Crystal; Symmetry; Method; Shortest I–O distance [Å]; Shortest Co–O distance [Å]; Shortest Sr–O distance [Å]
SrCoIO6; P312; r2SCAN; 1.89; 1.91; 2.51